Computed values

- hexagonal CdTe: PBE modulus of rigidity (Hill average) 13.41 GPa, VRH-averaged elastic modulus E 35.73 GPa, E − E<sub>ZB</sub> 4.38 meV/atom, Poisson's ratio (Hill) 0.332, longitudinal wave speed c<sub>L</sub> in a polycrystal 3.103 km/s [experimental value: CdTe (F-43m): shear modulus 14.2 GPa, Young's modulus 38 GPa (polycrystal, 298 K), Poisson's ratio 0.4; CdTe (zincblende, F-43m): longitudinal speed of sound 3.4 km/s (300 K)]
- zinc-blende AlN: PBEsol modulus of rigidity (Hill average) 119.0 GPa, VRH-averaged elastic modulus E 298.4 GPa, elastic modulus C<sub>11</sub> 287.5 GPa, elastic modulus C<sub>12</sub> 158.5 GPa, elastic modulus C<sub>44</sub> 179.3 GPa, maximum zone-centre vibrational frequency of the computational cell 705.0 cm^-1 [experimental value: AlN (P63mc): shear modulus 137 GPa (ceramic, 298 K, hot-pressed), Young's modulus 340 GPa (ceramic, 98% AlN)]
- hexagonal MgB<sub>2</sub>, (11-20) biaxial strain, ε = -1.6%: PBEsol room-temperature resistivity 5.1 μΩ cm [experimental value: unstrained MgB2 (AlB2 type, P6/mmm): resistivity 8 μΩ cm (273 K)]
- chalcopyrite AlLiTe<sub>2</sub>: LDA computed minimum vertical band gap 2.177 eV
- perovskite KMgF3 [Pm-3m], at 6 GPa: PBEsol a-axis lattice constant 3.894 angstrom, mass density 3.386 g/cm^3, ⟨d<sub>NN</sub>⟩ 2.108 angstrom, minimum first-shell coordination distance d<sub>min</sub> of K 2.754 angstrom, maximum distance from K to its first-shell neighbors 2.754 angstrom, volume strain ε<sub>V</sub> -6.661 % [experimental value: KMgF3 (Pm-3m) at ambient pressure: density 3.2 g/cm³; KMgF3 (cubic perovskite, Pm-3m) at ambient pressure: a = 3.979 Å]
- Mo<sub>2</sub>TiTa [P2/m, no. 10]: PBEsol room-temperature resistivity 17.9 μΩ cm
- InGa<sub>2</sub>N<sub>3</sub> [I-4m2, no. 119]: PBEsol K<sub>0</sub> 167 GPa
- Ga<sub>2</sub>CS [P6<sub>3</sub>/mmc, no. 194], in the Ti<sub>2</sub>CS lattice: PBEsol computed bandgap energy 0.00 eV
- Ge3Si [P-4m2], +1.5% biaxial strain in the (001) plane: MACE-MPA-0 (machine-learned potential) energy relative to the unstrained structure 3.720 meV/atom, mean in-plane stress σ<sub>∥</sub> (positive = tensile) 1.733 GPa
- HgCd<sub>2</sub>SeTe<sub>2</sub> [I-4m2, no. 119]: r²SCAN heat of formation -0.49 eV per atom
- alpha-NaAlO2 [R-3m]: GW (G₀W₀@PBE) computed minimum vertical band gap 7.654 eV
- ScB3N4 [P-43m]: PBEsol average electron effective mass 0.50 m_0